[PBEsol+D3(BJ)] sodium hydrogen sulfide [P4/nmm]: ΔE (vs. Pbcm phase) = 34.21 meV per atom
[LDA] S1 Se1 W1 [P-3m1]: Voigt–Reuss–Hill shear modulus = 38.56 GPa, E_VRH = 96.01 GPa, c11 = 231.4 GPa, c12 = 54.51 GPa, c13 = 22.61 GPa
[WC] Nb1 Ni3 [I4/mmm], fixed VNi3 cell: electronic DOS in a window of about ±0.2 eV centered on the Fermi energy = 0.391 states/eV per atom, avg. Fermi velocity vF = 4.259 10⁵ m/s, maximum local spin moment = 0.000 μB
[PBE] Ni3Pd [P-6m2]: D_calc = 9.580 g cm⁻³, average nearest-neighbour interatomic distance = 2.503 Å, a = 2.611 Å, lattice parameter c = 8.296 Å, avg. NN distance at the Pd site (12 neighbors) = 2.637 Å
[GFN1-xTB (tight binding)] GaAl4P5 [Imm2]: volume = 21.6 Å³/atom
[LDA] Zn3S2Te [P3m1]: volume = 21.3 Å³/atom
[PET-OMat-S (machine-learned potential)] LaSbTe [P4/nmm], -0.8% biaxial strain in the (110) plane: elastic strain energy = 1.546 meV per atom, mean biaxial stress (tension positive) = -1.006 GPa
[r²SCAN+D3(BJ)] tin(IV) chloride [P-43m]: bulk modulus B = 7 GPa